Calculated properties

Bi2Ge3Te6 (R-3m), holes by HSE06 with spin–orbit coupling -> Seebeck coefficient S at T = 600 K and doping concentration 1e+18 cm⁻³ 184 μV/K, Seebeck coefficient S at T = 600 K and doping concentration 1e+21 cm⁻³ 79 μV/K
Bi2Sb2Te3Se3 (#160), CB electrons by HSE06 with spin–orbit coupling -> Seebeck coefficient S at T = 600 K and doping concentration 1e+18 cm⁻³ 29 μV/K, Seebeck coefficient S at T = 600 K and doping concentration 1e+19 cm⁻³ -72 μV/K
C4H2KN3O (#14), holes by r²SCAN with spin–orbit coupling (remark: The holes are so heavy that they may hop rather than move in bands, which the calculation assumes) -> Seebeck coefficient S at T = 600 K and doping concentration 1e+18 cm⁻³ 817 μV/K, Seebeck coefficient S at T = 600 K and doping concentration 1e+19 cm⁻³ 618 μV/K, Seebeck coefficient S at T = 600 K and doping concentration 1e+20 cm⁻³ 419 μV/K, Seebeck coefficient S at T = 600 K and doping concentration 1e+21 cm⁻³ 216 μV/K
zinc(II) sulfide (ZnS) (#156), holes by HSE06 with spin–orbit coupling -> Seebeck coefficient S at T = 600 K and doping concentration 1e+18 cm⁻³ 665 μV/K, Seebeck coefficient S at T = 600 K and doping concentration 1e+19 cm⁻³ 467 μV/K, Seebeck coefficient S at T = 600 K and doping concentration 1e+20 cm⁻³ 276 μV/K, Seebeck coefficient S at T = 600 K and doping concentration 1e+21 cm⁻³ 113 μV/K